Computed values

With r2SCAN, we obtain for Zr2AgB3 (P-3m1) a G of 111.6 GPa and a Young's modulus of elasticity of 273 GPa.

Calculations on monoclinic RbLu(SO4)2 (P2/c) with r2SCAN yield a G of 25 GPa and a Young's modulus of elasticity of 61 GPa.